Simulation summary

NbNO (I41md), (110) surface, 5.6 Å film / DFT (PBE) / ionization potential (IP) 6.38 eV
HfTiSi2 (P21/m) / AM05 / average DOS within approximately ±0.2 eV of the Fermi level 0.276 states/eV per atom
intermetallic TbYGa4 (P6/mmm, hexagonal), neutral Y antisite on the Tb site (YTb), 24-atom supercell, elemental reference states / DFT (PBEsol) / E_form -0.14 eV
hafnium cobalt nickel silicide (Hf2CoNi3Si4) (Cm, monoclinic) / DFT (PBEsol) / volume 13.2 Å^3/atom
Hf5CN4 (Immm, orthorhombic), neutral Hf vacancy defect (VHf) (site 2 of 3), 30-atom supercell, elemental reference states / DFT (PBE) (remark: doubtful: it includes the strain energy of another functional's geometry) / E_form 3.58 eV
intermetallic SrAg2Hg (Cmcm, orthorhombic) / DFT (PBE) / volume 25.4 Å^3/atom
C15 YIr2 (Fd-3m, cubic), neutral interstitial H atom (H_i), 24-atom host supercell, Y-rich regime / LAK (remark: doubtful: it includes the strain energy of another functional's geometry) / E_form 0.49 eV
clinopyroxene CaCoSi2O6, neutral interstitial H atom (H_i), 40-atom supercell / DFT (PBEsol) / net magnetic moment of the simulation cell (spin only) 11 Bohr magnetons / maximum spin magnetic moment on a single atom 2.461 Bohr magnetons
ScSbSe2Te (R3m) / PBE+D3(BJ) / bulk modulus B0 43 GPa
In2Al4Ga2As5N3 (Pm, monoclinic) / DFT (PBEsol) / average DOS within approximately ±0.4 eV of the Fermi level 0.095 states/eV per atom / mixing energy relative to In2Ga6As5N3 and In2Al6As5N3 in the Pm structure 31.76 meV atom⁻¹
CsSrI3 (P1) / DFT (PBE) / crystallographic density Dx 3.635 g/cm^3 / ⟨dNN⟩ 3.408 Å / unit cell dimension a 6.493 Å / length of lattice vector b 6.497 Å / lattice parameter c 6.511 Å / average bond length from I to its 2 closest atoms 3.253 Å [expt.: CsSrI3 (Cmcm): density = 4.25 g/cm³ (single crystal, Eu-doped)]
wurtzite CdS(10-10) surface (P6_3mc, hexagonal), t_film = 3.6 Å / DFT (PBEsol) / ⟨dNN⟩ 2.438 Å / film thickness measured between the outermost atomic centers 1.712 Å / minimum interatomic distance 2.438 Å
Rh2Co2NiPtAl6 (Imm2) / r2SCAN meta-GGA (remark: doubtful: it includes the strain energy of another functional's geometry) / mixing energy relative to RhCoNiAl3 and RhCoPtAl3 in the Immm structure -10.74 meV atom⁻¹
titanium tin sulfide (TiSn2S6) (P-3m1, trigonal), neutral S antisite on the Sn site (SSn), 36-atom supercell, elemental reference states / vdW-DF-cx (remark: doubtful: it includes the strain energy of another functional's geometry) / E_form 1.95 eV
intermetallic PdNi (R-3m, rhombohedral) / DFT-LDA / volume 12.3 Å^3/atom
SnGe2N4 (P21/m) / SevenNet-l3i5 (machine-learned potential) / E_form 0.05 eV/atom